First-principles data

rhombohedral Mn2Ca8Se3S7 (R-3m, No. 166); r2SCAN+rVV10; net magnetic moment: 0.00 μB per atom
trigonal Mo2CuCsO8 (P-3m1, No. 164); r²SCAN (remark: the magnetic order is undecided); net magnetic moment: 0.17 μB per atom
rhombohedral KBO2 (R-3c, No. 167); r2SCAN+rVV10; net magnetic moment: 0.00 μB per atom
rhombohedral ReVMgO7 (R3, No. 146); r²SCAN; net magnetic moment: 0.00 μB per atom